Computed values

Calculations on PbIn2O4 [Ama2] (sheared by +2.25% between the [001] and [010] axes) with PET-MAD-S 1.6 (machine-learned potential) yield a strain energy per atom of 0.286 meV per atom and a shear component of the stress tensor of 0.241 GPa.
With MACE-MPA-0 (machine-learned potential), we obtain for Sc4AlN5 [R-3m] (+1.8% shear strain between [11-20] and [0001]) a strain energy per atom of 1.555 meV per atom and a shear component of the stress tensor of 2.540 GPa.
Calculations on SiO2 [Cmce] (+0.5% uniaxial strain along [010]) with GGA-PBEsol yield a strain energy per atom of 0.049 meV per atom and a uniaxial stress σ (positive in tension) of 0.243 GPa.
Calculations on NbFeSb [F-43m] (sheared by +6.75% between the [001] and [110] axes) with MS2 yield a strain energy per atom of 18.55 meV per atom and a shear component of the stress tensor of 5.157 GPa.
With GGA-PBEsol, we obtain for Li4C2PN3 [Amm2] ([001] axis strained uniaxially by +1.2%) a strain energy per atom of 0.312 meV per atom and a uniaxial stress σ (positive in tension) of 0.621 GPa.
With PET-OMat-S (machine-learned potential), we obtain for Mg2TlInH6 [P4/mmm] (+3.6% (100) biaxial strain) a strain energy per atom of 6.744 meV per atom and an average in-plane stress (tensile positive) of 2.153 GPa.
With PET-MAD-S 1.6 (machine-learned potential), we obtain for BeZnO2 [P3m1] ((0001)-plane biaxial strain: +1.5%, cell clamped out of plane) a strain energy per atom of 4.379 meV per atom and an average in-plane stress (tensile positive) of 4.891 GPa.
Calculations on TiCoGe [P-62m] (+0.8% (0001) biaxial strain) with MACE-MPA-0 (machine-learned potential) yield a strain energy per atom of 0.970 meV per atom and an average in-plane stress (tensile positive) of 1.377 GPa.
Calculations on Mg2SSe [P-4m2] (under uniaxial strain of +1.6% in the [001] direction, other dimensions fixed) with r²SCAN+D3(BJ) yield a strain energy per atom of 1.328 meV per atom and a uniaxial stress σ (positive in tension) of 1.101 GPa.
Calculations on B1 ScN ((001)-plane biaxial strain: +3.6%, cell clamped out of plane) with LAK yield a strain energy per atom of 36.58 meV per atom and an average in-plane stress (tensile positive) of 14.15 GPa.
With BLYP, we obtain for Si7C3 [R3m] (-1.5% biaxial strain in the (0001) plane) (remark: doubtful) a strain energy per atom of 4.366 meV per atom.
With GGA-PBEsol, we obtain for B2 TaMo (sheared by +3.6% between the [001] and [110] axes) (remark: doubtful) a strain energy per atom of 3.027 meV per atom.